We ran rev-vdW-DF2//r²SCAN+rVV10 on the reaction [C4H9S]* + RuCpEt(CO)2 → Et* + [C4H9S]Ru(C5H5)(CO)2 (RuCpEt(CO)2 = dicarbonyl(cyclopentadienyl)(ethyl)ruthenium) at a full inhibitor layer of butanethiol (bound by BuSH → C4H9S* + ½ H2; 6.1 per nm²), less one molecule per cell, on clean Cu(111) (lateral cell area: 1.48 nm²) (remark: not checked against measurements; from a constrained structure, not a true saddle) and found that its transition-state level, with the zero of energy at the separated reactants is 4.08 eV and its activation energy from the adsorbed state is 4.54 eV.
We ran transition-state theory on ωB97M-V//r²SCAN+rVV10 on the reaction [C2H3O2]* + Mo(MeCp)(CO)2(NO) → [C2H3O2]Mo(MeCp)(CO)(NO)* + CO (Mo(MeCp)(CO)2(NO) = dicarbonyl(methylcyclopentadienyl)(nitrosyl)molybdenum) at a full inhibitor layer of acetic acid (bound by AcOH + OH* → C2H3O2* + H2O; 3.4 per nm²), less one molecule per cell, on amorphous SiO2 with 4.1 OH/nm² (1.45 nm² surface unit cell, gas-phase pressure of 10 Pa) (remark: not checked against measurements; from a constrained structure, not a true saddle; one patch of a glass that a learned potential made; the separated products may be too high; the slab has a lower form; with estimated vibrations) and found that its log₁₀ of the net reaction rate per surface site (s⁻¹) at 150 °C, side reactions ignored is -9.0, its log₁₀ of the net reaction rate per surface site (s⁻¹) at 250 °C, side reactions ignored is -7.6 and its log₁₀ of the net reaction rate per surface site (s⁻¹) at 350 °C, side reactions ignored is -6.6.
When (ethylcyclopentadienyl)(pyrrolyl)ruthenium adsorbed on a full inhibitor layer of aniline (bound by aniline → C6H6N* + ½ H2; 4.5 per nm²), less one molecule per cell, on TiN(100) (clean surface) (lateral cell area: 1.78 nm²) is calculated with transition-state theory on rev-vdW-DF2//r²SCAN+rVV10 (remark: not checked against measurements; with estimated vibrations), the 150 °C rate constant for desorption as the intact molecule, as log10(k/s⁻¹) is 12.9.
We ran transition-state theory on HSE06-D3(BJ)//r²SCAN+rVV10 on the reaction Ru(tmm)(CO)3 → RuC7H6O3* (in which its C bonds to the surface's O; Ru(tmm)(CO)3 = tricarbonyl(trimethylenemethane)ruthenium) on clean amorphous HfO2 (1.19 nm² surface unit cell, gas-phase pressure of 10 Pa) (remark: r2SCAN+rVV10 missed its lab check on sticking probabilities; one patch of a glass that a learned potential made; the adsorbed molecule has a nearly broken bond; the product can fall back, so it assumes a further step that takes 1 s) and found that its log₁₀ of the net reaction rate per surface site (s⁻¹) at 150 °C, side reactions ignored is 1.6, its log₁₀ of the net reaction rate per surface site (s⁻¹) at 250 °C, side reactions ignored is -1.6, its log₁₀ of the net reaction rate per surface site (s⁻¹) at 350 °C, side reactions ignored is -3.8 and its log₁₀ of the net reaction rate per surface site (s⁻¹) at 450 °C, side reactions ignored is -5.4.
We ran HSE06-D3(BJ)//r²SCAN+rVV10 on the reaction MoCl5 → MoCl4* + Cl* at a full inhibitor layer of pyridine (bound by pyridine → C5H4N* + H*; 2.0 per nm²), less one molecule per cell, on amorphous MoO3 with 4.1 OH per nm² (a model of molybdenum's native oxide) (1.46 nm² cell) (remark: not checked against measurements; in the adsorbed product the ligand only bridges to the surface; one patch of a glass that a learned potential made) and found that its ΔE_rxn (separated reactants → adsorbed products) is -1.61 eV.
We ran transition-state theory on rev-vdW-DF2//r²SCAN+rVV10 on the reaction Ru(acac)2(CO)2 → Ru(acac)2(CO)* + CO* (Ru(acac)2(CO)2 = bis(acetylacetonato)dicarbonylruthenium) at a full inhibitor layer of acetylacetone (enol) (bound by Hacac → C5H7O2* + ½ H2; 2.5 per nm²), less one molecule per cell, on bare Ru(0001) (1.57 nm² cell, gas at 10 Pa) (remark: not checked against measurements; the product can fall back, so it assumes a further step that takes 1 s; with estimated vibrations) and found that its log₁₀ of the net reaction rate per surface site (s⁻¹) at 150 °C, side reactions ignored is -2.8, its log₁₀ of the net reaction rate per surface site (s⁻¹) at 250 °C, side reactions ignored is -4.8 and its log₁₀ of the net reaction rate per surface site (s⁻¹) at 350 °C, side reactions ignored is -6.5.
When the reaction C5H14NSi* → CH2* + C4H12NSi* at a full inhibitor layer of (dimethylamino)trimethylsilane (bound by SiMe3(NMe2) → SiC5H14N* + ½ H2; 1.8 per nm²) on clean Pt(111) (lateral cell area: 1.67 nm²) is calculated with transition-state theory on r²SCAN+rVV10 (remark: this method missed its lab check on layers' densities and losses; faster ways of decomposing weren't searched; the product can fall back, so it assumes a further step that takes 1 s; the products may lie far above their lowest places; with estimated vibrations), the log₁₀ of the net reaction rate per surface site (s⁻¹) at 150 °C, side reactions ignored is 0.7, the log₁₀ of the net reaction rate per surface site (s⁻¹) at 250 °C, side reactions ignored is 0.5, the log₁₀ of the net reaction rate per surface site (s⁻¹) at 350 °C, side reactions ignored is 0.3 and the log₁₀ of the net reaction rate per surface site (s⁻¹) at 450 °C, side reactions ignored is 0.2.
When the reaction O-H* + HfCl4 → O-HfCl3* + HCl at a full inhibitor layer of 3-hexyne (bound by hexyne + H* → C6H11*; 2.7 per nm²), less one molecule per cell, on native oxide of tungsten, modeled as amorphous WO3 with 4.1 OH per nm² (lateral cell area: 1.46 nm²) is calculated with HSE06-D3(BJ)//r²SCAN+rVV10 (remark: not checked against measurements; one patch of a glass that a learned potential made), the transition-state level, with the zero of energy at the separated reactants is -0.33 eV, the activation energy from the adsorbed state is 0.60 eV, the change in transition-state energy due to the inhibitor (inhibited − uninhibited, most favorable site on each) is 0.53 eV and the E(separated products) − E(separated reactants) is -0.09 eV.
When the reaction MoOCl3* + H2 → MoHCl3(OH)* on a-TiO2 (4.1 OH/nm²) bearing O-MoOCl3* from O-H* + MoOCl4 → O-MoOCl3* + HCl (1.46 nm² surface unit cell, gas-phase pressure of 10 Pa) is calculated with transition-state theory on rev-vdW-DF2//r²SCAN+rVV10 (remark: not checked against measurements; one patch of a glass that a learned potential made; with estimated vibrations), the decadic logarithm of the rate coefficient in s⁻¹ for reaction out of the adsorbed state at 250 °C is -4.8.
When a full inhibitor layer of hexanethiol (bound by HexSH → C6H13S* + ½ H2) on clean Mo(110) (1.54 nm² slab cell, inhibitor loading 5.9 molecules/nm²) is calculated with optB88-vdW//r²SCAN+rVV10 (remark: r2SCAN+rVV10 missed its lab check on layers' densities and losses), the layer-averaged reaction energy per molecule is -2.86 eV.
When the reaction [C6H6N]* + Ru(tmm)(CO)3 → [C6H6N]Ru(tmm)(CO)2* + CO (Ru(tmm)(CO)3 = tricarbonyl(trimethylenemethane)ruthenium) at a full inhibitor layer of aniline (bound by aniline + OH* → C6H6N* + H2O; 3.6 per nm²) on OH-covered wurtzite CoO(0001) (5.7 bridging OH/nm²) as a model for the native oxide on Co (lateral cell area: 1.40 nm²) is calculated with r²SCAN+rVV10 (remark: not checked against measurements; from a constrained structure, not a true saddle), the transition-state level, with the zero of energy at the separated reactants is 3.65 eV and the activation energy from the adsorbed state is 4.34 eV.
When the reaction AlMe3 → AlMe2* + Me* (AlMe3 = trimethylaluminium) at a full inhibitor layer of aniline (bound by aniline → C6H6N* + ½ H2; 2.7 per nm²), less one molecule per cell, on clean W(110) (lateral cell area: 1.48 nm²) is calculated with r²SCAN+rVV10, the transition-state Al–C distance (reacting atoms) is 2.44 Å, the transition-state Al–W distance (reacting atoms) is 2.73 Å and the transition-state C–W distance (reacting atoms) is 2.33 Å.
We ran transition-state theory on rev-vdW-DF2//r²SCAN+rVV10 on the reaction O-H* + Ru(tmm)(CO)3 → O-Ru(CO)3(tmm·H)* (Ru(tmm)(CO)3 = tricarbonyl(trimethylenemethane)ruthenium) on hydroxyl-covered hexagonal La2O3(0001) (OH coverage 10.0 nm⁻²) (1.20 nm² surface unit cell, gas-phase pressure of 10 Pa) (remark: this method missed its lab check on sticking probabilities; includes a rearrangement of the surface; the saddle may be that of another motion; the slab has a lower form; the surface has many forms, and lower ones may exist; with estimated vibrations) and found that its decadic logarithm of the rate coefficient in s⁻¹ for reaction out of the adsorbed state at 250 °C is 3.0.
We ran transition-state theory on optB88-vdW//r²SCAN+rVV10 on the reaction SiH3Cl → SiH3* + Cl* (with one of the surface's OH pulled off it and onto the Si in the product's settled form, so that the unit has no bond to the surface) on amorphous Al2O3 with 7.2 OH/nm² (1.11 nm² surface unit cell, gas-phase pressure of 10 Pa) (remark: r2SCAN+rVV10 missed its lab check on sticking probabilities; a lower path may exist; includes a surface proton's move; one patch of a glass that a learned potential made; the slab has a lower form; with estimated vibrations) and found that its decadic logarithm of the rate coefficient in s⁻¹ for reaction out of the adsorbed state at 250 °C is 0.5.
When the reaction C2H3O2* → CH3* + CO2 at a full inhibitor layer of acetic acid (bound by AcOH → C2H3O2* + ½ H2; 5.2 per nm²) on bare cubic TaN(100), distorted (lateral cell area: 1.54 nm²) is calculated with r²SCAN+rVV10 (remark: this method missed its lab check on layers' densities and losses; the ideal slab's distortion is peculiar to this cell), the reaction energy to the adsorbed products is 2.14 eV.
We ran transition-state theory on HSE06-D3(BJ)//r²SCAN+rVV10 on the reaction Si-H* + Hf(OtBu)4 → Si-OtBu* + HfH(OtBu)3 (Hf(OtBu)4 = tetrakis(tert-butoxo)hafnium) on hydrogen-terminated 4H-SiC(0001) surface with one H bonded to each topmost Si (1.56 nm² surface unit cell, gas-phase pressure of 10 Pa) (remark: r2SCAN+rVV10 missed its lab check on sticking probabilities; a lower path may exist; on the hexagonally stacked one of this polytype's two terraces; with estimated vibrations) and found that its decadic logarithm of the rate coefficient in s⁻¹ for reaction out of the adsorbed state at 250 °C is -19.3.
When H2O adsorbed on a full inhibitor layer of acetic acid (bound by AcOH + OH* → C2H3O2* + H2O; 3.8 per nm²) on Ru(0001) surface covered by disordered RuO2 with 3.8 OH/nm² (Ru native-oxide model) (lateral cell area: 1.57 nm²) is calculated with r²SCAN+rVV10 (remark: one patch of a glass that a learned potential made), the dipole moment change per cell upon adsorption (positive end outward = positive) is 0.07 e Å, the adsorbate-induced work function shift is -0.07 eV, the adsorption-energy ZPE correction is 0.12 eV and the adsorption entropy ΔS_ads at 250 °C and 1 bar, harmonic approximation is -168 J/(mol K).
We ran transition-state theory on optB88-vdW//r²SCAN+rVV10 on H2 adsorbed on Si(100)-(2×1), with one H on each dimer atom, carrying the product of Si-H* + MoCp2H2 → Si-MoH2(C5H5)* + CpH (lateral cell area: 1.18 nm²) (remark: not checked against measurements; the precursor's own reaction is doubtful) and found that its 150 °C rate constant for desorption as the intact molecule, as log10(k/s⁻¹) is 11.4, its 250 °C rate constant for desorption as the intact molecule, as log10(k/s⁻¹) is 11.4, its 350 °C rate constant for desorption as the intact molecule, as log10(k/s⁻¹) is 11.4 and its 450 °C rate constant for desorption as the intact molecule, as log10(k/s⁻¹) is 11.3.
We ran transition-state theory on optB88-vdW//r²SCAN+rVV10 on the reaction O-[C3H9Si]* + Ru(EtCp)2 → O-Ru(EtCp)* + [C3H9Si]EtCp (Ru(EtCp)2 = bis(ethylcyclopentadienyl)ruthenium) at a full inhibitor layer of (dimethylamino)trimethylsilane (bound by SiMe3(NMe2) + H* → SiC3H9* + C2H7N; 3.3 per nm²), less one molecule per cell, on Si0.5Ge0.5(100) with Si-OH and Ge-H on every dimer, zigzagging between the two sides of the row (1.22 nm² surface unit cell, gas-phase pressure of 10 Pa) (remark: not checked against measurements; from a constrained structure, not a true saddle; one random arrangement of the alloy; the final products' energy is unknown; with estimated vibrations) and found that its log₁₀ of the net reaction rate per surface site (s⁻¹) at 150 °C, side reactions ignored is -50.7, its log₁₀ of the net reaction rate per surface site (s⁻¹) at 250 °C, side reactions ignored is -41.3 and its log₁₀ of the net reaction rate per surface site (s⁻¹) at 350 °C, side reactions ignored is -35.0.
When bis(ethylcyclopentadienyl)ruthenium adsorbed on a full inhibitor layer of phenol (bound by phenol → C6H5O* + H*; 1.7 per nm²), less one molecule per cell, on amorphous Si3N4, surface groups: 4.3 NH2/nm² + 4.3 NH/nm² (lateral cell area: 1.16 nm²) is calculated with r²SCAN+rVV10 (remark: not checked against measurements; one patch of a glass that a learned potential made; the slab has a lower form), the energy change on adsorption of the intact molecule (negative if bound) is -1.20 eV.
We ran transition-state theory on r²SCAN+rVV10 on the reaction Hf(NMe2)4 → C8H23HfN4* + H* (by C-H scission; Hf(NMe2)4 = tetrakis(dimethylamido)hafnium) at a full inhibitor layer of butanethiol (bound by BuSH → C4H9S* + H*; 4.4 per nm²) on clean NiSi(010) (Pnma setting, b the shortest axis) (1.13 nm² surface unit cell, gas-phase pressure of 10 Pa) (remark: not checked against measurements; a product has no bond to the surface, and might desorb; the slab has a lower form; with estimated vibrations) and found that its log10 of the backward rate constant (s⁻¹) at 250 °C is 4.2.
We ran optB88-vdW//r²SCAN+rVV10 on the reaction [C4H9O3P]H* + MoO2Cl2 → [C4H9O3P]MoOCl2(OH)* at a full inhibitor layer of butylphosphonic acid (bound by BuPO3H2 → PC4H10O3* + ½ H2; 5.4 per nm²) on clean Co(0001) (lateral cell area: 1.47 nm²) (remark: not checked against measurements; a higher saddle may lie on the way; an unconfirmed saddle) and found that its transition-state level, with the zero of energy at the separated reactants is 2.00 eV and its activation energy from the adsorbed state is 2.50 eV.